First-principles data

* solid MoSn(tBu)2(C5H5)(Me)(CO)3, molecular crystal, space group C2/c, 4 formula units per primitive cell: rev-vdW-DF2 smallest intermolecular Mo–O separation 4.07 Å